1. H-covered Si(001)-2×1, strained by −3.0% in its plane, neutral S atom on Si's site, 2.22 nm² cell: r2SCAN+rVV10 (remark: a carrier lies partly on the slab's underside; includes a rearrangement of the surface; the dopant has lost some of that site's bonds) Hirshfeld charge of the S atom (in the third atomic layer (between the dimer rows)) -0.12 e, Hirshfeld charge of the S atom (in the fourth atomic layer (between the dimer rows)) -0.07 e